Simulation summary

[r²SCAN+rVV10] α-cristobalite SiO₂(101) bearing 2.4 OSiMe3 groups and 2.4 OH groups per nm², reaction O-H* + ZnEt2 → O-ZnEt* + C2H6 (first ligand exchange), 1.63 nm² cell (remark: charges from the smooth valence density): Bader charge QB (reacting O, TS) = -1.48 e, Bader charge QB (reacting H, TS) = 0.45 e, Bader charge QB (reacting Zn, TS) = 0.92 e, Bader charge QB (reacting C, TS) = -0.38 e